First-principles data

crystal	symmetry	case	theory	remark	computed E_g [eV]	observed
Pt₂HfS₆	#148	2D sheet, 1L nanosheet	evGW0@r2SCAN	-	3.3	-
Mo₂WSi₆ (001) surface	#69	6.8 Å thick film	HSE12+SOC	-	0.0	-
Nb₂O₃ (110) surface	#15	8.8 Å thick film	r2SCAN+D3(BJ)-ATM	-	0.0	-
La₃P₂S (11-20) surface	#164	10.5 Å thick film	TM	-	0.0	-
Zn₅Sc₄Sr	-	(110)-oriented film, about 7 Å thick, orientation given in the ordered crystal's axes, with sodium in place of the outermost strontium	LDA	-	0.0	-
Sn₂ZrS₂Se₄	#12	2D sheet, 1L nanosheet	r2SCAN+D3(BJ)	-	0.6	-
Ta4V4Pd	Cm	-	HSE06	-	0.0	-
CaPd2Sn	-	(001) film, about 11 Å thick (on the ordered crystal's own axes), with Cd for the outermost Ca	LDA	-	0.0	-
Ba3Ti2O6	I4/mmm	(101) surface, 7.8 Å film	HSEsol	-	0.0	-
CsGeSbBr6	P312	-	PBEsol	-	2.6	-
Pd₂V	#12	-	WC	-	0.0	-
GaInIr₂ (110) surface	#123	12.6 Å thick film	HSE12s+SOC	-	0.0	-
Sn₂Ni₃Cu₂ (010) surface	#8	3.9 Å thick film	HISS	-	0.0	-
Cu₆NiSc₂ (100) surface	#12	10.9 Å thick film	r2SCAN+rVV10	-	0.0	-
PtTiSe₄	#12	2D sheet, 2-layer	HSE06+D3	-	1.1	-
CoCuBaF₆ (100) surface	#5	8.4 Å thick film	HSE06	doubtful	1.4	-
Ir₅Ru (100) surface	#65	5.7 Å thick film	HSE06	-	0.0	-
Zn₄Ag (110) surface	#87	4.3 Å thick film	LDA	-	0.0	-
MnCsBr₃ (10-10) surface	#194	6.5 Å thick film	PBEsol+DMFT	not the ground state	4.4	-
RhFeBaAs₂ (100) surface	#119	4.0 Å thick film	HSE06	-	0.0	-
CdTe (001) surface	#62	15.3 Å thick film	LDA	-	0.9	bulk CdTe (zinc blende, F-43m): band gap = 1.5 eV
Bi4Al3GaO12	P2	-	PBEsol	-	2.1	-
GaSr₂SbP (100) surface	#11	7.0 Å thick film	mBEEF	-	0.0	-
RuV₂Ti (110) surface	#216	10.6 Å thick film	HSE06	-	0.0	-
AlSr₂GeP (010) surface	#11	16.9 Å thick film	LDA	-	0.3	-
LaAuAs	P3m1	(11-20) surface, 6.6 Å film	HISS	-	0.0	-
Ca2Ag2AlGa5	Amm2	-	r2SCAN	-	0.0	-
InBaP (100) surface	#62	15.2 Å thick film	HSE06	-	0.0	-
TlAg₂NaSe₂ (11-20) surface	#164	11.1 Å thick film	HISS+SOC	-	1.4	-
Al₅CuFeLa	#5	-	PBEsol+DMFT	-	0.0	-
Ti3Al	Pmmn	(001) surface, 10.1 Å film	PBEsol	-	0.0	bulk Ti3Al (P63/mmc): band gap = 0 eV (metallic, no gap)
Fe₂La₃N₃P₂ (100) surface	#139	3.8 Å thick film	HSE06	-	0.0	-